{"compound": "orthorhombic perovskite GaO3Y", "system": "Sc atom occupying an Y lattice site (Sc_Y), 1 in 8", "method": "PET-OMat-S (machine-learned potential)", "substitution energy [eV]": 0.66}
{"compound": "monoclinic Ca2LaAlN (calcium lanthanum aluminum nitride)", "space_group": "P2/m", "system": "Fe atom occupying an Al lattice site (Fe_Al), 1 in 6", "method": "HSE06", "remark": "doubtful: the cell isn't fully relaxed", "substitution energy [eV]": 1.59}
{"compound": "monoclinic Sb2Se3 (antimony triselenide)", "space_group": "P21/m", "system": "Br atom occupying a Se lattice site (Br_Se) (site 3 of 3), 1 in 24", "method": "PBEsol", "remark": "doubtful", "substitution energy [eV]": -0.44}
{"compound": "tetragonal BiCu2O2Se2Y", "space_group": "P4mm", "system": "Zr atom occupying an Y lattice site (Zr_Y), 1 in 4", "method": "MS0", "remark": "doubtful: it includes the strain energy of another functional's geometry", "substitution energy [eV]": 2.19}
{"compound": "orthorhombic SrCaAuSi3 (strontium calcium gold silicide)", "space_group": "Fmmm", "system": "As atom occupying a Si lattice site (As_Si) (site 1 of 2), 1 in 12", "method": "r²SCAN", "substitution energy [eV]": -0.18}
{"compound": "rhombohedral LuCuO2 (lutetium copper oxide)", "space_group": "R-3m", "system": "Hf atom occupying a Lu lattice site (Hf_Lu), 1 in 7", "method": "r²SCAN+D3(BJ)-ATM", "substitution energy [eV]": 2.04}
{"compound": "monoclinic Al2Ga2NP3", "space_group": "Pm", "system": "Sn atom occupying an Al lattice site (Sn_Al) (site 1 of 4), 1 in 8", "method": "MS1", "remark": "doubtful: it includes the strain energy of another functional's geometry", "substitution energy [eV]": 2.58}
{"compound": "tetragonal Hf-Pd-Ag compound HfPd2Ag", "space_group": "P4/mmm", "system": "Ta atom occupying a Hf lattice site (Ta_Hf), 1 in 8", "method": "HSE06", "remark": "doubtful", "substitution energy [eV]": 1.71}